First-principles data

Crystal & Space group & Case & Method & Remark & Lowest q = 0 optical phonon frequency ν$_{opt}$ (minus sign if imaginary) [1/cm] \\
\hline
Al2 N1 P1 & R3m & biaxial ε$_∥$ = -1%, (0001) plane & PBE+D3(BJ) & - & 149.1 \\
Na1 Pb1 & P4/mmm & - & DFT (PBEsol) & - & 101.7 \\
CdZnCl4 & - & sheet, +1.2% biaxial strain in its plane & DFT-LDA & - & 58.20 \\
Mg1 O3 Si1 & Cm & - & rigid-ion Morse (force field) & - & -155.5 \\
Ni1 Pt1 Si2 Ta2 & P2$_1$/m & - & MACE-MPA-0 (machine-learned potential) & - & 89.84 \\
Fe1 H6 Mg2 & Fm-3m & - & DFT (PBE) & - & 208.0 \\
Sn & I4/mmm & - & SevenNet-0 (machine-learned potential) & - & 40.98 \\
In3 P2 Sb1 & I-4m2 & - & PET-OMat-S (machine-learned potential) & - & 45.12 \\
LaY4P5 & R-3m & - & SevenNet-0 (machine-learned potential) & - & 60.83 \\
α-MoSi$_2$ & I4/mmm & - & DFT (PBE) & - & 267.0 \\
zinc-blende GaN & - & +0.5% strain applied along the [111] axis & MACE-MPA-0 (machine-learned potential) & - & 493.4 \\
Bi1 Fe1 Mo1 P1 & Pm & - & PET-OMat-S (machine-learned potential) & - & 68.22 \\
Cu1 Pt1 Ti2 & P4/mmm & - & PET-OMat-S (machine-learned potential) & - & 97.39 \\
Ge1 Si2 & P3m1 & biaxial ε$_∥$ = -1.6%, (11-20) plane & PET-OMAD-S (machine-learned potential) & - & 65.12 \\
In1 Te1 & P6$_3$/mmc & under biaxial strain of -3.6% in the (0001) plane, other dimensions fixed & PBE+D3(BJ) & - & 21.23 \\
YPbPS & P4/mmm & -4.5% biaxial strain in the (001) plane, other dimensions held & DFT (PBE) & - & 63.38 \\
ordered GaTe$_{0.5}$Se$_{0.5}$ & P-3m1 & -3.6% strain along [0001], no Poisson relaxation & MACE-MPA-0+D3(BJ) (machine-learned potential) & - & 22.89 \\
Al3 Rh1 & P4/mmm & - & DFT (PBE) & - & 91.74 \\
La3BiO4Cl4 & I4mm & - & MACE-MPA-0 (machine-learned potential) & - & 76.28 \\
Li3Cd & Fm-3m & - & DFT (PBEsol) & - & 179.7 \\
Al2 In5 N7 & C2 & - & PET-OMat-S (machine-learned potential) & - & 109.1 \\
wurtzite CdSe & - & -3% strain applied along the [0001] axis & MACE-MPA-0 (machine-learned potential) & - & 33.25 \\
Se2 Ta1 & - & nanosheet, uniaxially strained by +0.75% along a shortest lattice vector & DFT (PBEsol) & - & 134.4 \\
Al1 Sb1 & Cmcm & +1.5% strain applied along the [010] axis & PET-OMat-S (machine-learned potential) & - & 45.57 \\
Se1 Sn3 Te2 & P-3m1 & biaxial ε$_∥$ = -0.75%, (0001) plane & DFT (PBEsol) & - & 34.32 \\
LaInTe3 & P3m1 & - & MACE-MPA-0+D3(BJ) (machine-learned potential) & - & 30.68 \\
Al2 Co1 Li1 & Fm-3m & - & MACE-MPA-0 (machine-learned potential) & - & 172.7 \\
Si1 Te1 Zr1 & - & nanosheet & DFT (PBEsol) & doubtful: differences from other cells or methods may come from unequal k-meshes, smearings or other settings & 65.85 \\
zinc-blende InP & F-43m & -2.25% uniaxial strain along [110], other dimensions held & PET-OMat-S (machine-learned potential) & - & 290.4 \\
As2 In4 P1 Sb1 & Amm2 & - & DFT (PBE) & - & 33.19 \\
Hg2 S4 Se1 Zn3 & R3m & - & Stillinger-Weber (force field) & - & 38.73 \\
Ga1 In2 P3 & I-4m2 & keeping the In$_2$GaAs$_3$ lattice & PET-OMAD-S (machine-learned potential) & - & 68.05 \\